1. YAuCu4 [F-43m, cubic], +3% biaxial strain in the (001) plane: GGA-PBE ρ 9.562 g/cm^3, avg. NN distance rNN 2.634 Å, shortest bond length from Y to its first coordination sphere 2.932 Å, longest Y–neighbour distance in the first coordination sphere 3.126 Å, (001) out-of-plane strain -3.143 %
2. Ba3W2O8 [R-3m, rhombohedral]: LDA (remark: doubtful: it includes the strain energy of another functional's geometry) enthalpy of formation -2.66 eV atom⁻¹
3. Mg6SeSTe4 [P3, trigonal]: LDA atomic volume 29.2 A^3/atom
4. Tm2RuCo2Ga9 [Cmcm, orthorhombic]: GGA-PBE (remark: 4f levels left out) calculated band gap on the k-point mesh, which may exceed the true gap (0 if below 0.1 eV) 0.00 eV
5. Ga3AlB2N6 [P-6m2, hexagonal]: vdW-DF-cx electron band mass 0.81 m₀
6. BaLiAgGeSe4 [I-4, tetragonal], +3% uniaxial strain along [001], other dimensions held: PET-MAD-S 1.6+D3(BJ) (machine-learned potential) energy difference ΔE with respect to the unstrained lattice 3.153 meV/atom, uniaxial tensile stress (negative in compression) 1.245 GPa
7. LiCNi3 [Pm-3m, cubic]: GGA-PBE magnetic moment 0.13 μB per atom
8. Nb3VO8 [Cmmm, orthorhombic], -2% uniaxial strain along [010]: HSE06 (remark: not the ground state) calculated band gap 0.00 eV